First-principles data

At the HSE06 ΔSCF on r2SCAN+rVV10 geometries level, an O atom (in C5H5MgO3; bonded to C and O; accepting an H bond from O; one of 2 alike) of the adsorbed product of the step O-Mg(C5H5)* + O3 → O-Mg(C5H5O3)* (earlier: MgCp2 binds at O-H and loses Cp as CpH) on SiO2(101) (α-cristobalite, single SiOH: 4.9 nm⁻²) (adsorption density 0.61 nm⁻²) (remark: not checked against measurements; the product may have lower forms; less sure, as electrons probably drifted into a level that the hole pulls down) shows an O 1s core-level shift (CLS) from O bonded to O in the free O3 molecule of -3.30 eV.